{"compound": "Nowotny–Juza LiZnN", "method": "DFT-PBE", "bulk modulus B0 [GPa]": 113}